Calculations on CaSbS2Br (space group C2/m) with HSE06 yield a calculated E_g^dir of 2.39 eV, a calculated band gap with SOC of 2.24 eV and a calculated smallest direct gap including spin–orbit coupling (SOC) of 2.34 eV.
Calculations on Fr2NaMoI6 (space group Fm-3m, No. 225) with HSE06 yield a calculated E_g^dir of 2.56 eV.
Calculations on Na2LiP3O9·4H2O (space group P-1, No. 2) with HSE06 yield a calculated E_g^dir of 7.15 eV and a calculated band gap with SOC of 7.11 eV.
With HSE06, we obtain for RbScSiO4 (space group P2_1/m, No. 11) a calculated E_g^dir of 6.19 eV and a calculated band gap with SOC of 6.16 eV.
With HSE06, we obtain for Cs2RbCeCl6 (space group Fm-3m, No. 225) a calculated E_g^dir of 4.52 eV.
Calculations on Mg2CdSb2 (space group P3m1) with HSE06 yield a calculated E_g^dir of 1.24 eV and a calculated band gap with SOC of 0.00 eV.
With HSE06, we obtain for Cs2KPb2Cl7 (space group I4/mmm) a calculated E_g^dir of 3.22 eV, a calculated band gap with SOC of 2.18 eV and a calculated smallest direct gap including spin–orbit coupling (SOC) of 2.18 eV.
Calculations on Mg3PN (space group P4/mbm, No. 127) with GW (G0W0@r2SCAN) yield a calculated E_g^dir of 2.66 eV, a QP renormalization factor Z_VBM of 0.77 and a QP renormalization factor Z_CBM of 0.80.
With HSE06, we obtain for Sr2AuN (space group R3m, No. 160) a calculated E_g^dir of 1.29 eV, a calculated band gap with SOC of 1.09 eV and a calculated smallest direct gap including spin–orbit coupling (SOC) of 1.20 eV.
With HSE06, we obtain for Li2TbSbSe4 (space group P2/m) (remark: 4f levels left out) a calculated E_g^dir of 2.06 eV, a calculated band gap with SOC of 1.52 eV and a calculated smallest direct gap including spin–orbit coupling (SOC) of 1.99 eV.
Calculations on C8H10FeN4O6S2 (space group P-1) with HSE06 yield a calculated E_g^dir of 3.34 eV.
With HSE06, we obtain for Na4TiS4 (space group P-42_1c, No. 114) a calculated E_g^dir of 3.40 eV and a calculated band gap with SOC of 3.38 eV.
Calculations on K3NbF8 (space group P6_3mc, No. 186) with HSE06 yield a calculated E_g^dir of 4.90 eV and a calculated band gap with SOC of 4.88 eV.
Calculations on Tl2AgMoCl6 (space group R-3m, No. 166) with r2SCAN+U+rVV10 yield a calculated E_g^dir of 3.02 eV and a calculated band gap with SOC of 2.88 eV.
With r2SCAN, we obtain for NaBiZn2F8 (space group Cmmm) a calculated E_g^dir of 5.14 eV and a calculated band gap with SOC of 4.07 eV.
With HSE06, we obtain for Na2AgUCl8 (space group P2/m, No. 10) a calculated E_g^dir of 1.74 eV.
With HSE06, we obtain for Ba3O(CO4) (space group I4/mcm, No. 140) a calculated E_g^dir of 5.26 eV and a calculated band gap with SOC of 5.20 eV.
With HSE06, we obtain for NaLi2CeCl6 (space group R3) a calculated E_g^dir of 4.85 eV.
Calculations on SrYCuTe2S (space group Cmcm) with HSE06 yield a calculated E_g^dir of 1.75 eV, a calculated band gap with SOC of 1.04 eV and a calculated smallest direct gap including spin–orbit coupling (SOC) of 1.62 eV.
With r2SCAN, we obtain for Nd3SbO7 (space group Cmcm, No. 63) (remark: 4f levels left out) a calculated E_g^dir of 3.93 eV, a calculated band gap with SOC of 3.64 eV and a calculated smallest direct gap including spin–orbit coupling (SOC) of 3.90 eV.
Calculations on C6H6Cl2FeN2S2 (space group C2/c, No. 15) with r2SCAN+rVV10 yield a calculated E_g^dir of 1.07 eV.
With HSE06, we obtain for Ra2Fe2OSe2F2 (space group I4/mmm, No. 139) a calculated E_g^dir of 3.17 eV and a calculated band gap with SOC of 3.13 eV.
Calculations on Al2HfO5 (space group Cmcm) with HSE06 yield a calculated E_g^dir of 6.82 eV, a calculated band gap with SOC of 6.82 eV and a calculated smallest direct gap including spin–orbit coupling (SOC) of 6.82 eV.
Calculations on K2AcNpSe4 (space group P2/m, No. 10) with HSE06 yield a calculated E_g^dir of 2.09 eV.